Computed values

Within GW (G₀W₀@PBE), B1 NaI is found to have a computed bandgap energy of 5.60 eV. As measured, NaI (Fm-3m) has a band gap of 5.89 eV.
RuZrSr2O6 (I4/m, no. 87) (-1.6% biaxial strain parallel to (100)) was studied in GGA-PBE, where its c-axis lattice parameter equals 8.033 Å, its crystal density equals 5.912 g/cm³, its average nearest-neighbor distance ⟨dNN⟩ equals 2.116 Å, its min. Zr–1NN distance equals 2.048 Å, its d_max from Zr to its first coordination shell equals 2.086 Å and its strain perpendicular to the (100) plane equals 1.414 %.